With r²SCAN+D3(BJ), we obtain for Sc3LuC2Cl4 in Pm, no. 6 a mean distance from Lu to its 6 nearest neighbours of 2.518 Å and a mean distance from Sc to its 6 nearest neighbours of 2.470 Å.
Calculations on K3YLu2Te6 (potassium yttrium lutetium telluride) in C2/m, no. 12 with DFT-r2SCAN yield a mean distance from Lu to its 6 nearest neighbours of 3.056 Å and a mean distance from Y to its 6 nearest neighbours of 3.101 Å.
With DFT-r2SCAN, we obtain for SrLuAgSe3 (strontium lutetium silver selenide) in C2/m, no. 12 a mean distance from Lu to its 6 nearest neighbours of 2.835 Å.